{"compound": "gas-phase ion-pair formation e⁻ + Al(SiMe3)Cl → Al(SiMe3)⁺ + Cl⁻ + e⁻", "method": "r²SCAN-D4//ωB97X-D3(BJ)", "remark": "not checked against measurements", "thermochemical threshold Eth(0 K) [eV]": 7.13}